Computed values

compound & space group & method & enthalpy of formation [eV/atom] \\
\hline
InSnSeCl & Cmcm & vdW-DF3-opt2 & -0.70 \\